Computed values

Task: estimate the spin-polarized r2SCAN+rVV10 on geometries relaxed without spin result for a short-circuited RuAl(110)/HfO2(001)/RuAl(110) capacitor with a ferroelectric Pca2_1 film (8 cation planes thick, CsCl-type RuAl strained to fit the film, abrupt single-domain model, polarization counted from cubic fluorite, polarized from bottom to top, with one O moved from the film's outermost layer into the electrode at the bottom interface, one per 79 Å², neutral cell) (remark: the same calculation in r2SCAN+rVV10 missed its lab check).
Answer: energy to transfer that O atom into the electrode 2.22 eV

Q: What does HSE06 on r2SCAN geometries give for Ge-substituted cubic BN (F-43m) ([Ge] = 1.3×10²¹ cm⁻³, 1.56% of N sites) (neutral impurities periodically arranged on sites of 3m symmetry, undoped crystal's r2SCAN cell dimensions, no spin-orbit interaction) (remark: not checked against measurements; another form is close in energy, and other methods may prefer it; other states lie between the host-like edges)?
A: The calculated energy gap change due to doping, between the band edges of host character is 0.185 eV and the calculated gap between occupied and unoccupied bands of the doped supercell at the sampled k-points is 1.109 eV.